DFT results

optB88-vdW gives the (101) face of La<sub>2</sub>Au<sub>2</sub>Al in P4/mbm (10.8 Å thick layer) an electronic density of states near the Fermi level (within about 0.2 eV) of 0.741 states/eV per atom.
vdW-DF-cx predicts that Hf<sub>2</sub>ZrTaS<sub>8</sub> in C2/m has an electronic density of states near the Fermi level (within about 0.4 eV) of 0.309 states/eV per atom.
HSE06 predicts that a neutral Cu vacancy in CuHg2GaSe4 in I-42m (32-atom cell) has a calculated largest gap near E<sub>F</sub> of 0.661 eV and a calculated energy gap between occupied and unoccupied states of 0.000 eV.
r2SCAN predicts that H substituting for O in Li2O in Fm-3m (1 in 16) has a cell length a of 4.606 angstrom and an average distance from the dopant site to its 8 nearest neighbors of 2.105 angstrom.
HSE06 predicts that the (010) face of SrLaGa<sub>2</sub> in P2<sub>1</sub>/m (8.7 Å thick layer) (remark: doubtful: it includes the strain energy of another functional's geometry) has a surface energy γ of 0.88 J/m².
HSE06 gives the (001) face of terbium dodecaboride in Fm-3m (7.4 Å thick layer) an electronic density of states near the Fermi level (within about 0.2 eV) of 0.176 states/eV per atom and a largest local spin magnetic moment μ<sub>spin</sub> of 6.054 μ_B.
vdW-DF2 gives the (11-20) face of hexagonal C40 titanium disilicide (8.6 Å thick layer) a WF of 4.02 eV. In the lab, TiSi2 (Fddd) shows a work function of 3.95 eV.
PBEsol gives the (100) face of Y<sub>4</sub>ZnGa<sub>3</sub> in Imm2 (6.0 Å thick layer) a WF of 3.20 eV.
BEEF-vdW predicts that Pt<sub>5</sub>Se<sub>9</sub>Te in Cm (remark: doubtful: it includes the strain energy of another functional's geometry) has a formation enthalpy of -0.31 eV/atom.
PBEsol predicts that a neutral Zr-on-Rh antisite in ZrRhAs in F-43m (24-atom cell) has a calculated energy gap between occupied and unoccupied states of 0.000 eV.
HSE06 predicts that a neutral vacant Al site (VAl) (next to 4 As) in Al<sub>5</sub>As<sub>3</sub>Se<sub>3</sub> in Pm (33 atoms/cell) (remark: doubtful: the moment doesn't fit the electron count, so bands are partly filled on this k-mesh) has a calculated largest gap near E<sub>F</sub> of 1.349 eV, a calculated energy gap between occupied and unoccupied states of 0.000 eV, a total magnetic moment per cell of 2 μ_B and a largest local spin magnetic moment μ<sub>spin</sub> of 0.294 μ_B.
r2SCAN gives the (100) face of Y<sub>3</sub>Ni in Pnma (10.2 Å thick layer) (remark: doubtful: it includes the strain energy of another functional's geometry) a surface energy γ of 1.18 J/m².
LDA gives the (010) surface of CuGe2P3 in Imm2 (11.3 Å film) an electronic density of states near the Fermi level (within about 0.2 eV) of 0.160 states/eV per atom.
HISS gives RuPb<sub>2</sub> in I4/mcm a Θ<sub>D</sub> (elastic) of 221.8 K.
HSE06 gives a neutral N interstitial in CoNi4Cu3 in P2/m (32-atom cell) an electronic density of states near the Fermi level (within about 0.4 eV) of 0.227 states/eV per atom and a largest local spin magnetic moment μ<sub>spin</sub> of 2.187 μ_B.
HISS predicts that the (10-10) face of Sr<sub>2</sub>Au<sub>3</sub>Ga<sub>6</sub> in P-62m (20.3 Å thick layer) has a WF of 3.46 eV.